{"formula": "Fe2SrO4", "sg": "P2_1, No. 4", "xc": "r2SCAN", "net magnetic moment μ [μB per atom]": 0.00}
{"formula": "ordered PbHf0.75Ti0.25O3", "sg": "Pc, No. 7", "xc": "r2SCAN", "calculated band gap [eV]": 2.74}
{"formula": "WAl6La4Sr4SiO24", "sg": "Cmmm, No. 65", "xc": "r2SCAN", "decomposition energy (negative if stable) [meV per atom]": 52, "atomisation energy per atom [eV/atom]": 6.48}
{"formula": "MgSrBa2Te2S3", "sg": "P2_1/m, No. 11", "xc": "r²SCAN+rVV10", "formation enthalpy [eV/atom]": -1.90}
{"formula": "Be2RuNi", "sg": "Fm-3m, No. 225", "xc": "r2SCAN", "elastic shear modulus [GPa]": 109, "Young's modulus [GPa]": 281}
{"formula": "AlN", "sg": "R-3c, No. 167", "xc": "r2SCAN", "density [g/cc]": 2.14, "decomposition energy (negative if stable) [meV per atom]": 602, "atomisation energy per atom [eV/atom]": 5.22, "observed": "AlN (P63mc): density 3.23 g/cm³ (typical polycrystalline ceramic), cohesive energy 5.76 eV per atom (heats of formation)"}
{"formula": "Y4ZrRu2N", "sg": "C2/c", "case": "(30-1) surface", "xc": "r2SCAN", "γ_surf [J m-2]": 1.38}
{"formula": "ZnAu4Cu8Sr", "sg": "I4/mcm, No. 140", "xc": "r2SCAN", "300 K resistivity of 8-nm-wide square nanowires calculated with the r²SCAN functional [micro-ohm cm]": 25.5}
{"formula": "CuNi4O5", "sg": "C2/m", "xc": "r²SCAN+U", "μ_0M_s [T]": 0.00, "energy of the lowest non-ferromagnetic order relative to the ferromagnetic state [meV per magnetic atom]": -106}
{"formula": "NiAs-type MgPo", "xc": "perturbation theory (r²SCAN)", "high-frequency dielectric constant used as input to AMSET": 9.9}
{"formula": "SnCd5Cs2Se8", "sg": "C2/c, No. 15", "xc": "r²SCAN+rVV10", "formation enthalpy [eV/atom]": -0.88}
{"formula": "Al3LaPb2O8", "sg": "Pn-3m, No. 224", "xc": "DD-RSH-CAM with spin-orbit coupling", "calculated band gap [eV]": 4.79}
{"formula": "BeCO3", "sg": "P4_122, No. 91", "case": "temperature: 300, grain: 20", "xc": "r2SCAN", "highest principal lattice thermal conductivity (LTC) at 300 K from an r2SCAN phonon BTE calculation [W/mK]": 5.58, "κL (avg., isotopically pure, 300 K, r2SCAN-BTE) [W/mK]": 4.63, "r2SCAN BTE 4ph share of heat-carrying phonon scattering at T = 300 K [%]": 40.7, "phonon mean-free-path at a normalised accumulated thermal conductivity of 0.5 at 300 K (Peierls–Boltzmann equation, r²SCAN) [nm]": 5.9, "κph,a (300 K, r2SCAN BTE) [W/mK]": 5.58, "component of the lattice thermal conductivity tensor along b at 300 K (DFT-r2SCAN, BTE) [W/mK]": 5.58}
{"formula": "Ni3Hg2O8", "sg": "C2/m, No. 12", "xc": "r²SCAN+U+rVV10", "mean atomic volume [Å³ per atom]": 11.0}
{"formula": "CrMgP2O7", "sg": "C2, No. 5", "xc": "r²SCAN+U", "density [g/cc]": 3.43, "decomposition energy (negative if stable) [meV per atom]": 25}
{"formula": "Al3Co2Mn5V2", "sg": "I-4m2, No. 119", "xc": "r2SCAN", "K0 [GPa]": 84}